Computed values

| formula | symmetry | case | theory | result |
|---|---|---|---|---|
| MgMnSn | P4/nmm | spins alternating (110) planes | PBEsol | electronic DOS in a window of about ±0.4 eV centered on the Fermi energy 0.776 states/eV per atom; largest single-site spin moment (m_max) 3.070 Bohr magnetons; E − E_FM (FM-initialized reference) 86.69 meV per Mn atom |
| Mg₅SSe₄ | Immm, #71 | - | MACE-MPA-0 (machine-learned potential) | G_VRH 43.03 GPa; E_VRH 105.2 GPa; polycrystalline Poisson's ratio ν (Hill average) 0.223; longitudinal wave speed c_L in a polycrystal 5.590 km s⁻¹; transverse acoustic velocity v_T in polycrystalline form 3.339 km s⁻¹; Debye temperature from elastic constants 404.0 K |